Computed values

Q: What does DFT-PBEsol give for a neutral Cu vacancy in CaY2Cu6 (P6/mmm) (27-atom cell, from the pure elements)?
A: The defect formation energy is 0.77 eV.

Task: estimate the DFT (LDA) result for IrCo$_3$Ni(11-20) (R3m, rhombohedral) (film thickness 3.8 Å) (remark: doubtful: it includes the strain energy of another functional's geometry).
Answer: specific surface energy 3.41 J m⁻²

Task: estimate the DFT-PBEsol result for a neutral Au-on-Bi antisite in Mg$_6$AuBi$_2$ (P-62m, hexagonal) (27-atom supercell).
Answer: electronic DOS in a window of about ±0.4 eV centered on the Fermi energy 0.329 states/eV per atom

Task: estimate the DFT-PBEsol result for a neutral vacant Fe site in Sc$_2$Fe$_3$Ir (R-3m, rhombohedral) (24 atoms per supercell, pure elements as reference).
Answer: defect formation energy 2.21 eV